First-principles data

Q: What does PBEsol give for Sb substituting for Cd in CdZn3S4 (P-43m) (1 in 4)?
A: The lattice constant a is 5.514 Å, the mean distance from the doped site to its 4 nearest neighbours is 2.682 Å and the change in volume per atom is 2.059 %.

Task: estimate the PBEsol result for ordered Cd₀.₅Mg₀.₅Ga₂O₄ (F4̄3m).
Answer: lattice constant a 8.497 Å, density 5.885 g/cm³, mean distance to the nearest neighbour 2.007 Å and mean distance from Ga to its 6 nearest neighbours 2.008 Å

Task: estimate the PBE result for cadmium(II) telluride.
Answer: lattice constant a 6.619 Å
In experiments on it, a = 6.477 Å (cubic).

Q: What does PBEsol give for S_P in tungsten monophosphide (P6̄m2) (5.56% S substitution)?
A: The lattice constant a is 3.215 Å, the lattice constant c is 3.193 Å, the mean distance from the doped site to its 6 nearest neighbours is 2.446 Å and the change in volume per atom is -0.062 %.